1. ScInO3 (space group P63cm): derived from AMSET without the carriers' screening of phonons (r2SCAN's bands fitted to HSE06's, with spin-orbit coupling), and from the phonons' Boltzmann equation (r2SCAN) n-type zT_max at 900 K with κ_lat extrapolated from 300 K 0.1471
2. Zr₃GaO (space group Cmcm): r2SCAN meta-GGA hyperbolic bandwidth 0.00 eV, chroma 2, CIE 1976 lightness (L*) 75.5, CIELAB red–green component -2, colour coordinate b* 1, lowest of the three principal plasma energies 1.85 eV
3. TiWB (space group Cmcm): r2SCAN, with independent particles optical constant k of the film at 193 nm 2.69, thin-film refractive index (n) at λ = 193 nm 1.68, layer thickness d (OD = 3, λ = 193 nm) 40 nm
4. KRhAs (space group P4/nmm): rev-vdW-DF2 cell volume per atom 27.4 A^3/atom
5. Ag2CdSiTe2Se2 (space group P1): r2SCAN meta-GGA magnetization M 0.00 μ_B/atom
6. SrMg2Zn3 (space group Cmmm), spin-orbit: if heavy: linear response in r2SCAN total EPC strength 0.33
7. Na2MgSnS4 (space group P2/m): HSE06 hybrid DFT calculated direct band gap 1.87 eV
8. Sr₂In₂SnS₇ (space group P2₁/m), (102)-oriented surface: r2SCAN+rVV10 specific surface energy 0.70 J/m2
9. La4ThSb5 (space group I4/m), (310) surface: r2SCAN meta-GGA specific surface energy 0.58 J/m2
10. CaNb₂O₆ (space group Pbcn), (311)-oriented surface: r2SCAN meta-GGA specific surface energy 0.98 J/m2
11. Nb₃Mo₃Al₂ (space group R32): phonons alone in r2SCAN, at 300 K electron mean free path λ at room temperature (r2SCAN, with any SOC correction) 1.4 nm, r2SCAN electron-phonon resistivity at room temperature, SOC-corrected where applicable 118.18 micro-ohm cm
12. CdHfO₃ (space group R3̄): DD-RSH-CAM with spin-orbit coupling calculated DD-RSH-CAM Eg(min. direct) − Eg(fundamental) 0.14 eV
13. Nb₃Sb₂Te₅ (space group I4̄3m): r2SCAN meta-GGA bulk modulus 98 GPa
14. LiBa2RuO6 (space group Fm-3m): r2SCAN meta-GGA bulk modulus 96 GPa
15. Ta₃W (space group Immm): r2SCAN meta-GGA modulus of elasticity in shear 81 GPa, elastic modulus 217 GPa
16. wurtzite-derived orthorhombic ZnSnN₂ (space group Pna2₁), (120)-oriented surface: r2SCAN+rVV10 specific surface energy 1.79 J/m2
17. grossite (CaAl₄O₇): r2SCAN meta-GGA orientationally averaged coefficient of linear thermal expansion αL at room temperature from fully quasiharmonic r²SCAN calculations 2.5 10⁻⁶/K, r²SCAN fraction of the positive part of CTE(300 K) compensated by modes with γi < 0 32 %; vs measured: linear thermal expansion coefficient 5 10⁻⁶/K (273 to 1123 K)
18. ZrVO₄ (space group C2/c), temperature: 300: Boltzmann equation in r2SCAN r2SCAN BTE mode-averaged phonon linewidth normalized by frequency at room temperature 1.78 %, off-diagonal share of the lattice thermal conductivity at room temperature from r2SCAN Boltzmann transport 6.04 %
19. ZnSiSb2 (space group I-42d): r2SCAN+rVV10 lattice thermal conductivity along the most conductive direction at room temperature (BTE, r2SCAN) 21.87 W m-1 K-1
20. Li₃N (space group P6₃/mmc): HSE06+D3 magnetization M 0.00 μ_B/atom
21. InSb₃Se₆ (space group R3m): HSE06+D3 frequency of the highest optical mode at Γ calculated with the HSE06 hybrid functional, neglecting LO–TO splitting 223 cm^-1, HSE06 intensity of the strongest IR band as a share of the total IR intensity 66 %, band strength A of the most intense infrared absorption with the HSE06 hybrid functional 4860 km/mol per formula unit, ΣI_IR/V (all modes, HSE06) 28.99 km/mol per Å³, ν (strongest IR line, HSE06) 77 cm^-1
22. RbAuS (space group Cmcm): r2SCAN+rVV10 magnetization M 0.00 μ_B/atom
23. La6FeTl2 (space group C2/m): r2SCAN+rVV10 magnetization M 0.00 μ_B/atom
24. Ni₇PdGe₈ (space group P1̄): r2SCAN meta-GGA modulus of elasticity in shear 67 GPa, elastic modulus 174 GPa
25. PtGeS (space group Pca2₁): a photodiode's simulation (drift-diffusion, with HSE06's gap and AMSET on r2SCAN's bands) bandwidth (BW) as a photodiode 9.62 GHz, bandwidth-efficiency product 9.62 GHz, saturation current density J_sat 774.6 A/cm², QE (λ = 355 nm) 100 %
26. Mg₂HgZnSe₄ (space group I4̄2m): an optimally tuned hybrid with spin-orbit coupling calculated VBM–CBM gap 2.67 eV
27. Cu2Mn(AsO4)2 (space group P-1): r2SCAN+U largest local moment 4.20 μ_B, saturation magnetic polarisation Js 0.00 T, energy by which FM order is favored over the best competing order -27 meV per magnetic atom
28. α-MnMoO4-type CrVO₄: r2SCAN+U (remark: without scattering by spins) r2SCAN+U phonon thermal conductivity in the a direction at room temperature from Boltzmann transport theory 9.36 W m-1 K-1, lattice thermal conductivity along the b axis at room temperature (BTE, r2SCAN+U) 8.28 W m-1 K-1, κL along c at room temperature (r2SCAN+U, phonon BTE) 9.91 W m-1 K-1, maximum directional κL at room temperature from the r2SCAN+U phonon Boltzmann transport equation 10.34 W m-1 K-1, κl,avg (300 K, isotopically pure, BTE, r²SCAN+U) 9.29 W m-1 K-1
29. MgZrN2 (space group P3m1): DD-RSH-CAM with spin-orbit coupling calculated DD-RSH-CAM Eg(min. direct) − Eg(fundamental) 0.88 eV
30. Li₅Ni₂(PO₄)₃ (space group P1̄): r2SCAN+U crystallographic density Dx 3.16 g cm⁻³, energy above the lowest-energy combination of other phases 59 meV/atom
31. HfAsTe (space group Immm), temperature: 300, mass of: As, mass: 150.0: Boltzmann equation in r2SCAN, with As's mass set to 150 (remark: without scattering by electrons; metallic, and in good metals electrons carry most of the heat; the lattice part leaves out scattering by electrons, so may be too high) κl,b (300 K, BTE, r2SCAN, mass substitution on one element) 12.37 W m-1 K-1, c-axis lattice thermal conductivity at room temperature from the Boltzmann transport equation in r2SCAN with the atomic mass of one element altered 9.59 W m-1 K-1
32. ScFeCo₂ (space group Fm3̄m): r2SCAN meta-GGA bulk modulus 143 GPa